MoCl4/SiH3CH3 thermal ALD of MoSi2 on Mo/Si-terminated tetragonal MoSi2(110), doses: 10 Pa for 2 s then 100 Pa for 10 s, with 5 s purges by a mean-field microkinetic model on rev-vdW-DF2 (worse than guessing on published processes) (remark: this model missed its lab check; saturation is unsure, as dense layers rebuild the surface; no growth of MoSi2, with solid C favoured; that may be false, as this functional puts deposition too far uphill) => net Mo growth per cycle (400 °C) 0.00 atoms/nm², net Si growth per cycle (400 °C) 0.00 atoms/nm²